Q: What does r2SCAN shifted to the HSE06 gap give for BaCa2In6O12 (P-6)?
A: The real part of the refractive index at 589 nm with the electric field perpendicular to c is 2.03 and the refractive index nc at 589 nm is 2.05.